First-principles data

compound, case, theory, shortest Ti–Ir interatomic distance [angstrom], Bader charge qB of the Ti impurity [e], dilation normal to the GB plane relative to the clean GB [angstrom]
Ti-doped Σ5 (210)[001] symmetric tilt grain boundary in fcc Ir, "substituted for Ir, areal solute concentration 1.21 atoms/nm²", r²SCAN, 2.58, 1.62, 0.00